Calculated properties

formula	system	functional	remark	result
cation-codoped polar orthorhombic HfO2 containing Sr (6.25% of cation sites) and Nb (12.5% of cation sites)	fully relaxed, one Hf26Nb4Sr2O64 special quasirandom structure (SQS), single-domain, x_1 along the long axis and x_3 along P, with P referenced to fluorite	PBEsol	not checked against measurements	stiffness coefficient C11 321 GPa; stiffness coefficient C22 362 GPa; stiffness coefficient C33 373 GPa; stiffness coefficient C23 127 GPa; stiffness coefficient C13 106 GPa; stiffness coefficient C12 127 GPa
cation-codoped polar orthorhombic Hf0.5Zr0.5O2 containing Zn (6.25% of cation sites) and W (6.25% of cation sites)	fully relaxed, one Hf14Zr14Zn2W2O64 special quasirandom structure (SQS), single-domain, x_1 along the long axis and x_3 along P, with P referenced to fluorite	LDA	not checked against measurements	stiffness coefficient C11 377 GPa; stiffness coefficient C22 381 GPa; stiffness coefficient C33 370 GPa; stiffness coefficient C23 133 GPa; stiffness coefficient C13 120 GPa; stiffness coefficient C12 154 GPa
(Ca, Si)-codoped w-GaN with Ca on 16.7% and Si on 16.7% of cation sites	(0001) growth plane, 0% biaxial strain, one quasi-random Ga32Ca8Si8N48 simulation cell, free of domain walls	PBEsol	not checked against measurements	stiffness coefficient C11 267 GPa; stiffness coefficient C12 118 GPa; stiffness coefficient C13 96 GPa; stiffness coefficient C33 273 GPa; stiffness coefficient C44 72 GPa
polar orthorhombic (Pca21) ZrO2 with Se on 3.12% of the anion sites	stress-free, Zr32O62Se2 cell, single domain, axis 1 the long one and 3 along the polarization as counted from fluorite	HSE06	not checked against measurements	stiffness coefficient C11 332 GPa; stiffness coefficient C22 342 GPa; stiffness coefficient C33 343 GPa; stiffness coefficient C23 120 GPa; stiffness coefficient C13 94 GPa; stiffness coefficient C12 143 GPa
HfO2 (polar orthorhombic Pca2₁) doped with Lu on 6.25% of the cation sublattice and charge-balanced by vacancies on 1.56% of O sites	Hf30Lu2O63 SQS (one configuration), (111) film, in-plane strain 0% biaxial, single domain, long axis labelled 1, polarization axis labelled 3 with its sense taken from the fluorite parent	r²SCAN	not checked against measurements	stiffness coefficient C11 373 GPa; stiffness coefficient C22 400 GPa; stiffness coefficient C33 401 GPa; stiffness coefficient C23 131 GPa; stiffness coefficient C13 111 GPa; stiffness coefficient C12 145 GPa
cation-codoped polar orthorhombic Hf0.5Zr0.5O2 containing Ge (3.12% of cation sites) and Ce (3.12% of cation sites)	fully relaxed, one Hf15Zr15GeCeO64 special quasirandom structure (SQS), single-domain, x_1 along the long axis and x_3 along P, with P referenced to fluorite	r2SCAN+rVV10	not checked against measurements	stiffness coefficient C11 360 GPa; stiffness coefficient C22 392 GPa; stiffness coefficient C33 385 GPa; stiffness coefficient C23 132 GPa; stiffness coefficient C13 109 GPa; stiffness coefficient C12 141 GPa
ZrO2:(V,N) in the polar Pca2₁ phase, 6.25% cation-site V and 3.12% anion-site N	fully relaxed, one Zr30V2O62N2 special quasirandom structure (SQS), single-domain, x_1 along the long axis and x_3 along P, with P referenced to fluorite	PBEsol	not checked against measurements	stiffness coefficient C11 306 GPa; stiffness coefficient C22 353 GPa; stiffness coefficient C33 352 GPa; stiffness coefficient C23 119 GPa; stiffness coefficient C13 94 GPa; stiffness coefficient C12 118 GPa